Computed values

formula	case	theory	remark	log10 of the first-order rate constant for reaction of the adsorbed species, in s⁻¹, at 250 °C
a-HfO₂ slab with 6.7 surface OH per nm²	reaction O-H* + Hf(NMe2)4 → O-Hf(NMe2)3* + HNMe2 (Hf(NMe2)4 = tetrakis(dimethylamido)hafnium) at a full inhibitor layer of phenylphosphonic acid (bound by PhPO3H2 + OH* → PC6H5O3* + H* + H2O; 3.3 per nm²), less one molecule per cell,, A = 1.19 nm², P = 10 Pa	transition-state theory on optB88-vdW//r2SCAN+rVV10	not checked against measurements; one patch of a glass that a learned potential made; with estimated vibrations	5.1